First-principles data

| Compound | Space group | Case | Method | Remark | Result |
|---|---|---|---|---|---|
| ZrPd₆Si₄ | No. 187 | Pt dopant on a Pd site (Pt_{Pd}) (11-fold site), 1 of 36 replaced | HISS | - | density of states within about 0.4 eV of the Fermi energy 0.288 states/eV per atom |
| HfTaSnSe₆ | No. 8 | neutral Se vacancy (V_{Se}) (next to 2 Hf and 1 Ta), 27-atom host supercell | BEEF-vdW | - | density of states within about 0.4 eV of the Fermi energy 0.247 states/eV per atom |
| Mg₅Sc₃ | No. 65 | Zr dopant on a Sc site (Zr_{Sc}) (14-fold site), 1 of 12 replaced | vdW-DF2 | - | density of states within about 0.4 eV of the Fermi energy 0.907 states/eV per atom |
| RuCo₂Ni₃Al₆ | No. 25 | neutral Ni vacancy (V_{Ni}) (next to 8 Al, 5 Ni and 1 Ru), 24-atom host supercell | vdW-DF2 | - | density of states within about 0.4 eV of the Fermi energy 0.433 states/eV per atom; spin polarization near E_F 2.99 % |
| Ca4Mg2Pd5AuAs8 | P-42m | far pair | hybrid DFT (HSE06) | - | density of states within about 0.4 eV of the Fermi energy 0.302 states/eV per atom |
| Zr₅In₂Sn | No. 140 | Ge dopant on an In site (Ge_{In}), 1 of 8 replaced | r2SCAN+rVV10 | - | density of states within about 0.4 eV of the Fermi energy 0.997 states/eV per atom |
| La₄Rh₃ | No. 220 | neutral Rh vacancy (V_{Rh}), 28-atom host supercell | HSEsol | doubtful: the average over energy may be far from the value at the Fermi level itself, and can even change the other way | density of states within about 0.4 eV of the Fermi energy 0.490 states/eV per atom |
| HfTa3C2As2 | P3m1 | neutral C vacancy (next to 3 Hf and 3 Ta), 32-atom cell | hybrid DFT (HSE06) | - | density of states within about 0.4 eV of the Fermi energy 0.280 states/eV per atom |
| vanadyl molybdate (VMoO₅) | No. 8 | N dopant on an O site (N_{O}) (next to 1 Mo), 1 of 20 replaced | DFT (r2SCAN) | - | density of states within about 0.4 eV of the Fermi energy 0.203 states/eV per atom |
| Ca₂HfPt₄Ga₃ | No. 115 | neutral Pt vacancy (V_{Pt}) (site 2 of 3), 30-atom host supercell | hybrid DFT (HSE06) | - | density of states within about 0.4 eV of the Fermi energy 0.425 states/eV per atom |
| PtNiAl2 | I-4m2 | - | hybrid DFT (HSE06) | - | density of states within about 0.4 eV of the Fermi energy 0.189 states/eV per atom |
| SrAgIn | P31m | Au substituting for Ag (next to 3 In and 6 Sr), 1 in 9 | r2SCAN-L | - | density of states within about 0.4 eV of the Fermi energy 0.585 states/eV per atom |
| Ba₄AuGa | No. 123 | La dopant on a Ba site (La_{Ba}) (next to 5 Ba and 4 Ga), 1 of 16 replaced | HISS | - | density of states within about 0.4 eV of the Fermi energy 0.826 states/eV per atom |
| Ti5Mo3 | Pmm2 | Ta substituting for Ti (site 1 of 4), 1 in 20 | HISS | doubtful: the cell isn't fully relaxed | density of states within about 0.4 eV of the Fermi energy 0.852 states/eV per atom |
| Sc₄SeS₃ | No. 221 | neutral Se vacancy (V_{Se}), 32-atom host supercell | AM05 | - | density of states within about 0.4 eV of the Fermi energy 0.603 states/eV per atom |
| Co₇Ni₂Cu | No. 156 | - | DFT (LDA) | - | density of states within about 0.4 eV of the Fermi energy 1.090 states/eV per atom; spin polarization near E_F -49.80 %; largest local spin magnetic moment μ_spin 1.556 μ_B |